First-principles data

Compound; Symmetry; Case; Theory; Remark; Result
SrLi2GeS4; I-42m; -; PET-OMAD-S (machine-learned potential); -; "elastic stiffness c44 20.41 GPa; isotropic Poisson ratio (VRH) 0.284; longitudinal sound speed in the polycrystalline material 4.809 km s⁻¹; speed of sound (shear waves, polycrystal) 2.643 km s⁻¹; θ_D from the mean sound velocity 321.1 K"
Fe7Co4Ni3; P4/mmm; -; PBE+rVV10L; -; "DOS near E_F (about ±0.4 eV) 0.958 states/eV per atom; spin polarisation of the electronic states near the Fermi level -63.51 %; maximum spin magnetic moment on a single atom 2.769 μB"
ordered Mg0.5Zn0.5O; Cm; magnesium-site aluminum (site 1 of 2), 1/9 substitution; DFT (LDA); doubtful: it includes the strain energy of another functional's geometry; energy of substitution -0.52 eV
YScInN3 (yttrium scandium indium nitride); P3m1; yttrium-site hafnium, 1/4 substitution; PET-OMAD-S (machine-learned potential); -; energy of substitution -0.42 eV